Computed values

Compound & Space group & System & Method & Remark & Result \\
\hline
Al5GaAg & P4/mmm & neutral vacancy on the Ag sublattice, 28-atom supercell, elemental reference states & DFT-PBEsol & - & E_form 1.00 eV \\
VFr2OF5 & I4mm & - & DFT-PBEsol & - & bulk modulus 16 GPa \\
MgPSe3 & - & Te substituting for Se in a sheet, on 1 of 24 sublattice sites & HISS & - & calculated maximum bandgap in the neighbourhood of the Fermi energy 3.391 eV; calculated energy gap between occupied and unoccupied states 3.391 eV \\
SrAgSi & P63/mmc & - & r2SCAN+D3(BJ)-ATM & - & electronic DOS in a window of about ±0.4 eV centered on the Fermi energy 0.681 states/eV per atom \\
Hf5Si3 & P63/mcm & Sc substituting for Hf (15-fold site), 5% Sc & r2SCAN-L & - & electronic DOS in a window of about ±0.4 eV centered on the Fermi energy 0.478 states/eV per atom \\
Al2RuSc3 & P4/mmm & neutral Sc antisite on the Al site, 24-atom supercell, elemental reference states & WC & doubtful: it includes the strain energy of another functional's geometry & E_form 1.48 eV \\
VHfS2Se2 & Cm & 2D sheet, 1 ML & r2SCAN+D3(BJ) & - & average nearest-neighbor distance 2.469 angstrom; out-of-plane distance between the outermost atoms 3.060 angstrom; unit cell dimension a 3.525 angstrom; cell parameter along the b axis 6.105 angstrom \\
NiRh3 & Pm-3m & Zn substituting for Ni, on 1 of 8 sublattice sites & GAM & - & electronic DOS in a window of about ±0.4 eV centered on the Fermi energy 1.317 states/eV per atom; spin polarization around the Fermi energy -26.69 %; maximum spin magnetic moment on a single atom 0.945 μ_B \\
RhNiGe & F-43m & - & vdW-DF2 & - & electronic DOS in a window of about ±0.4 eV centered on the Fermi energy 0.569 states/eV per atom \\
Ni4CoSi10 & I4/m & - & DFT-PBEsol & - & formation energy from the elements -0.50 eV/atom \\
HgAg2GeSSe3 & Cm & (010) surface, slab thickness = 16.6 Å & DFT-HSE06 & - & calculated bandgap energy 1.39 eV \\
Co3Fe5B8 & Cm & - & DFT-PBEsol & - & volume 7.7 Å³ per atom \\